Simulation summary

r2SCAN meta-GGA predicts that ordered Ba$_{1.5}$Ca$_{0.5}$PN$_{3}$ (P-3m1, no. 164) (remark: elastically unstable) has a density of 4.47 g/cm3.
r2SCAN meta-GGA predicts that Pd$_{3}$S (I-4, no. 82) has a density of 9.75 g/cm3. In experiments on Pd3S (Ama2), the density is 9.57 g/cm³ (single crystal, calculated from measured cell, X-ray).
r2SCAN meta-GGA gives MgO$_{12}$S$_{3}$Zr (R3c, no. 161) a density of 2.70 g/cm3.
r2SCAN meta-GGA predicts that La2CuSnS5 (Cmc21) has a density of 5.21 g/cm3.
r2SCAN meta-GGA predicts that La$_{14}$MgSn (P4/mmm, no. 123) has a density of 6.13 g/cm3.
r2SCAN meta-GGA predicts that Ag$_{3}$Sn (Fm-3m, no. 225) (remark: elastically unstable) has a density of 9.67 g/cm3. As measured, Ag3Sn (Cu3Ti type (oP8), Pmmn) has a density of 9.93 g/cm³.
r2SCAN meta-GGA gives MgInGa6 (P4/mmm) a density of 6.09 g/cm3.
r2SCAN+rVV10 predicts that GeTeSe (C2/m) (remark: elastically unstable) has a density of 5.33 g/cm3. In the lab, GeTeSe (β) shows a density of 5.2 g/cm³ (after shock compression).
r2SCAN meta-GGA gives Ge$_{2}$Mn$_{2}$U (I4/mmm, no. 139) a density of 8.97 g/cm3.
r2SCAN meta-GGA predicts that Ga$_{6}$MgSn (Amm2, no. 38) has a density of 6.01 g/cm3.
r2SCAN meta-GGA gives Sr2AgAl3Ge4 (P-4m2) a density of 5.03 g/cm3.
r2SCAN meta-GGA gives Mg$_{3}$Sn$_{5}$ (Cmmm, no. 65) a density of 5.62 g/cm3.
r2SCAN meta-GGA predicts that BiCa$_{2}$Pt$_{4}$Sn$_{3}$ (P-4m2, no. 115) has a density of 10.2 g/cm3.
r2SCAN meta-GGA predicts that Ta4Ir5 (I4/mmm) (remark: elastically unstable) has a density of 19.7 g/cm3.
r2SCAN meta-GGA predicts that AlMnMo (I4mm, no. 107) has a density of 6.81 g/cm3.
r2SCAN meta-GGA predicts that HPC-Bi$_{2}$O$_{3}$ has a density of 10.1 g/cm3. When Bi2O3 (bismite, P21/c) is measured, the density is 9.37 g/cm³.